Computed values

Q: What does r2SCAN+U give for Mg2VF6 (P42/mnm)?
A: The E_form is -3.6 eV per atom.

Q: What does r2SCAN+DMFT at 600 K with a fixed double counting and no 4f levels on trivalent Ce, paramagnetic give for CeRuGe5 (I4/mcm)?
A: The energy gap from paramagnetic DMFT is 0.0 eV, the instantaneous local moment from dynamical mean-field theory is 1.461 Bohr magnetons, the effective mass enhancement from dynamical mean-field theory is 1.02, the long-lived local magnetic moment (DMFT) is 0.02 Bohr magnetons and the coefficient of the T-linear electronic heat capacity per formula unit in DMFT is 5.1 mJ/(mol K²).

Task: estimate the DFT (r2SCAN) result for Ca4Al6O12Te (I-43m).
Answer: D_calc 2.77 g/cm3, formation energy ΔEcp relative to the most competing phases -5 meV per atom and cohesive energy 6.09 eV per atom

Task: estimate the DFT (r2SCAN) result for CuAl3P2Se2 (P-4m2).
Answer: net magnetization 0.0 μ_B/atom